DFT results

Calculations on WS2 [P63/mmc] (+1% biaxial strain in the (0001) plane) with HSE06@PBE yield a calculated band gap of 1.3 eV. As measured, unstrained WS2 (2H, P63/mmc) has a band gap of 1.35 eV (bulk).

With HSE06@PBE, we obtain for InGa2AlO6 [Cm, monoclinic] (under biaxial strain of -0.8% in the (001) plane) a calculated band gap of 4.1 eV.

Calculations on CSi7 [P3m1] (at 3 GPa) with GGA-PBEsol yield a calculated band gap of 0.0 eV.

With r2SCAN meta-GGA, we obtain for RuWO5 [Amm2, orthorhombic] (under biaxial strain of +0.75% in the (100) plane) a calculated band gap of 0.0 eV.

With WC, we obtain for FePtPd2 [Fm-3m, cubic] (8 GPa) a calculated band gap of 0.0 eV.

Calculations on Ge2SiN4 [Imma, orthorhombic] with DFT-LDA yield a calculated band gap of 2.2 eV.

Calculations on rock-salt BaTe (under uniaxial strain of -2.4% in the [001] direction) with r2SCAN meta-GGA yield a calculated band gap of 1.9 eV.

With GW (G0W0 from PBE), we obtain for orthorhombic BaTiO3 (under biaxial strain of -0.8% in the (001) plane) (remark: doubtful: the step to a band edge, which was taken from another method's bands, may not hold here) a calculated band gap of 3.7 eV. When unstrained BaTiO3 (perovskite, P4mm) is measured, the band gap is 3.3 eV (approximate).

Calculations on MgCdZn2O4 [Ima2, orthorhombic] with HSE06 hybrid DFT yield a calculated band gap of 2.5 eV.

Calculations on rutile TiO2 [P42/mnm, tetragonal] (sheared by +3% between the [001] and [100] axes) with HSE03 yield a calculated band gap of 3.1 eV. As measured, unstrained TiO2 (rutile, P42/mnm) has a band gap of 3.0 eV (direct).

With GW (G0W0 from PBE), we obtain for Sc2InGaSe6 [R3, rhombohedral] a calculated band gap of 1.5 eV.

Calculations on MoSeTe [P-3m1] (+1.2% biaxial strain in the (0001) plane) with PBE0@PBE yield a calculated band gap of 1.5 eV.

Calculations on YSc2InN4 [Cccm, orthorhombic] with revPBE yield a calculated band gap of 0.8 eV.

Calculations on marcasite FeS2 with GW (G0W0 from PBE) yield a calculated band gap of 0.6 eV.

With HSE06@PBE, we obtain for Be3ZnO3Se [Pm, monoclinic] a calculated band gap of 1.3 eV.

Calculations on matlockite-type BaFI [P4/nmm, tetragonal] (under uniaxial strain of -0.8% in the [100] direction) with mBJ yield a calculated band gap of 4.9 eV.

Calculations on GeBi3SbTe7 [P3m1, trigonal] (4 GPa) with rev-vdW-DF2 yield a calculated band gap of 0.2 eV.

With r²SCAN+SOC, we obtain for Nb2CGe MAX phase [P63/mmc] a calculated band gap of 0.0 eV. When Nb2CGe (P63/mmc) is measured, the band gap is 0 eV (a metal, no gap).

With GGA-PBEsol, we obtain for Sc3Al2N5 [C2/m, monoclinic] (under biaxial strain of -4.5% in the (100) plane) (remark: doubtful: the gap is so narrow that the bands may be crossed or inverted) a calculated band gap of 0.1 eV.

With GGA-PBEsol, we obtain for HfTi7Si8 [Pm, monoclinic] (+1% strain along the [010] axis, no transverse cell relaxation) a calculated band gap of 0.0 eV.

With DFT-LDA, we obtain for SnSiO4 [C2] (+1.6% uniaxial strain along [010], other dimensions held) a calculated band gap of 2.8 eV.

With GGA-PBE, we obtain for Mn3B [Cmcm, orthorhombic] (remark: doubtful) a calculated band gap of 0.0 eV.

Calculations on Hf2TaNb2C5 [C2/m] with vdW-DF-cx yield a calculated band gap of 0.0 eV.

With GGA-PBEsol, we obtain for Ir4SiGe [P-6m2, hexagonal] a calculated band gap of 0.0 eV.